Calculated properties

We ran LAK on BaMg2Sb2 (space group P-3m1) (at 3 GPa) and found that its calculated smallest valence-to-conduction band gap at the same k-point is 1.989 eV.